Computed values

r2SCAN+SOC gives the LaRh4In6(100) surface in I-42m, #121 (10.3 Å thick) (remark: doubtful: it includes the strain energy of another functional's geometry) a surface energy σ of 1.40 J/m2.